{"formula": "gas-phase reaction Mg(OMe)2 + H2O → Mg(OH)(OMe) + MeOH", "xc": "ωB97M-V//PBE0-D3(BJ)", "remark": "not checked against measurements", "reaction Gibbs free energy at 298 K and 1 bar [kJ mol⁻¹]": -10, "reaction Gibbs free energy at 500 K and 1 bar [kJ mol⁻¹]": -18, "reaction Gibbs free energy at 700 K and 1 bar [kJ mol⁻¹]": -27}
{"formula": "gas-phase reaction La(iPr-amd)3 + H2O → La(OH)(iPr-amd)2 + HiPr-amd", "case": "iPr-amd: N,N'-diisopropylacetamidinato", "xc": "ωB97M-V//PBE0-D3(BJ)", "remark": "not checked against measurements", "reaction Gibbs free energy at 298 K and 1 bar [kJ mol⁻¹]": 4, "reaction Gibbs free energy at 500 K and 1 bar [kJ mol⁻¹]": -13, "reaction Gibbs free energy at 700 K and 1 bar [kJ mol⁻¹]": -30}
{"formula": "gas-phase reaction [ZnMe(SH)]2 → 2 ZnMe(SH)", "xc": "ωB97M-V//PBE0-D3(BJ)", "remark": "not checked against measurements", "reaction Gibbs free energy at 298 K and 1 bar [kJ mol⁻¹]": 20, "reaction Gibbs free energy at 500 K and 1 bar [kJ mol⁻¹]": -18, "reaction Gibbs free energy at 700 K and 1 bar [kJ mol⁻¹]": -55}